Simulation summary

Q: What does r2SCAN-D4//ωB97X-D3(BJ) give for the gas-phase oxidative addition IrCl(CO)3 + NH3 → IrH(NH2)Cl(CO)3 (remark: the same calculation in ωB97M-V missed its lab check on activation energies)?
A: The enthalpy barrier at 298 K with respect to the free reactants on the singlet potential energy surface is 149.2 kJ/mol.

Q: What does ωB97M-V give for the gas-phase reaction SiH3Cl → SiH2 + HCl (remark: not checked against measurements; the saddle lies below the separated products)?
A: The single-step barrier height in enthalpy at 298 K is 302.8 kJ/mol, the ΔG‡ (298 K, 1 bar), one step is 298 kJ/mol, the ΔG‡ (500 K, 1 bar), one step is 294 kJ/mol, the ΔG‡ (700 K, 1 bar), one step is 291 kJ/mol and the S<sub>TS</sub> − S<sub>reactants</sub> at 298 K and 1 bar, single step is 17 J/(mol K).

Q: What does r²SCAN give for an O atom (bonded to 4 Zn; 2.92 Å from the defect) at interstitial H (charge -1; as H on metal; nearest metals Zn at 1.6 Å, Zn at 1.7 Å, Ga at 2.3 Å, Zn at 2.9 Å and Zn at 3.0 Å) in amorphous In-Ga-Zn-O (In:Ga:Zn = 1:3:6) (remark: such values missed their lab check; a learned potential made the glass; usually not the lowest form at this charge)?
A: The ¹⁷O quadrupole coupling C_Q (eQV_zz/h) is -1.35 MHz and the EFG tensor asymmetry is 0.75.

Q: What does r²SCAN give for an O atom (bonded to 3 In and 1 Ga; 3.79 Å from the defect) at an O vacancy holding two H (charge +2; as one H on metal and a hydroxyl; the missing O was bonded to 3 In and 1 Zn; nearest metals Zn at 1.8 Å, In at 2.1 Å, In at 2.4 Å, In at 2.4 Å and Ga at 3.8 Å) in amorphous In-Ga-Zn oxide (In:Ga:Zn = 2:1:1) (remark: not checked against measurements; a learned potential made the glass; without the cell's charged background, about 0.2 eV higher per unit of positive charge; with the core hole its sign may differ)?
A: The initial-state contribution to the O 1s binding energy shift from the average over O atoms in the defect-free film is -0.10 eV and the change in the atom's initial-state O 1s binding energy on introducing the defect is 0.12 eV.